1. (001)-oriented rock salt PbSe surface in Fm-3m, 12.4 Å thick film: r²SCAN ionization energy 4.61 eV
2. orthorhombic In<sub>3</sub>Al<sub>3</sub>P<sub>3</sub>Sb<sub>2</sub>As in Pmm2: PBE Vickers hardness (empirical estimate) 4.553 GPa, longitudinal speed of sound in a polycrystal 4.697 km/s, transverse speed of sound in a polycrystal 2.638 km/s, elastic Debye temperature 292.3 K
3. (11-20)-oriented rhombohedral CoPd surface in R-3m, 5.4 Å thick film: LDA (remark: doubtful: it includes the strain energy of another functional's geometry) surface energy 2.46 J/m2
4. Ge4SSeTe2 in Pm, neutral Te-on-Se antisite defect, biaxial ε∥ = -1.5%, (010) plane in the ordered lattice's basis, cell size 32 atoms: PBEsol mean outward shift of the defect site's first shell of neighbours 0.077 Å, largest shift of a host atom 0.147 Å